DFT results

LDA predicts that BaCuRuAs2 (I-4m2) has a calculated band gap E_g of 0.00 eV.